DFT results

[r2SCAN] Rb₂KTlF₆ (rubidium potassium thallium fluoride) (space group C2/m): mean Bader basin volume (Rb) = 27.6 Å³, mean Bader basin volume (K) = 18.7 Å³, mean Bader basin volume (Tl) = 14.9 Å³, mean Bader basin volume (F) = 17.7 Å³
[r2SCAN] Sc₄SnGeN (space group Cmcm): mean Bader basin volume (Sc) = 11.8 Å³, mean Bader basin volume (Sn) = 39.1 Å³, mean Bader basin volume (Ge) = 35.7 Å³, mean Bader basin volume (N) = 13.8 Å³
[r2SCAN] Zn3Al (space group C2/m): mean Bader basin volume (Zn) = 15.6 Å³, mean Bader basin volume (Al) = 12.7 Å³
[r2SCAN] LaYIn₂ intermetallic (space group P4/mmm): mean Bader basin volume (La) = 25.3 Å³, mean Bader basin volume (Y) = 19.8 Å³, mean Bader basin volume (In) = 35.2 Å³
[r2SCAN] ErPt₂Si₂ (erbium platinum silicide) (space group P4/nmm): mean Bader basin volume (Er) = 15.2 Å³, mean Bader basin volume (Pt) = 23.5 Å³, mean Bader basin volume (Si) = 11.2 Å³
[r²SCAN+rVV10] C₃₈H₂₂Br₂N₂O₆Zn (space group P-1): mean Bader basin volume (N) = 12.7 Å³, mean Bader basin volume (H) = 6.3 Å³, mean Bader basin volume (Zn) = 8.8 Å³, mean Bader basin volume (C) = 10.2 Å³, mean Bader basin volume (O) = 15.9 Å³, mean Bader basin volume (Br) = 37.8 Å³
[r²SCAN+U] Cs₂LiNpCl₆ (cesium lithium neptunium chloride) (space group Fm-3m): mean Bader basin volume (Cs) = 38.6 Å³, mean Bader basin volume (Li) = 3.8 Å³, mean Bader basin volume (Np) = 20.6 Å³, mean Bader basin volume (Cl) = 33.6 Å³
[r2SCAN] 6H-perovskite NaBa₃Ru₂O₉: mean Bader basin volume (Na) = 6.8 Å³, mean Bader basin volume (Ba) = 23.1 Å³, mean Bader basin volume (Ru) = 9.4 Å³, mean Bader basin volume (O) = 13.4 Å³